- Ga2ThBr6 in Pnnm, no. 58: r2SCAN+rVV10 shifted to the HSE06 gap refractive index along the a axis at 589 nm 2.05, refractive index for 589 nm light polarised parallel to the b-axis 2.16, refractive index along the c axis at 589 nm 2.11